First-principles data

crystal; space group; method; result
CaAu2Si2; Fmmm; HSEsol; calculated band gap 0.00 eV
AlGa3NAs3; Pm; HSE06; volume 19.4 Å³ per atom